rhombohedral CaSn₂Bi₂ [R3̄m, #166] / DFT-r2SCAN / calculated bandgap energy: 0.00 eV
monoclinic Hf₂Sn₃Se₁₀ [C2/m, #12] / r2SCAN+D3(BJ) (remark: doubtful: the gap is so narrow that the bands may be crossed or inverted) / calculated bandgap energy: 0.04 eV
trigonal VMo₂TaSe₈ [P3m1, #156], under uniaxial strain of +1.5% in the [112̄0] direction, other dimensions fixed / DFT-HSE06 / calculated bandgap energy: 0.00 eV
monoclinic HfZr₂VN₄ [Cm, #8], ε_[100] = -1.5%, uniaxial / DFT-HSE06 / calculated bandgap energy: 0.00 eV